Calculated properties

LaCd2SbO6 (R-3); r2SCAN, averaged at 300 K; mean hole mass 2.84 mₑ
InCu2La2 (P4/mbm); isotropic Eliashberg theory in PBEsol; superconducting temperature by isotropic Eliashberg theory 1.4 K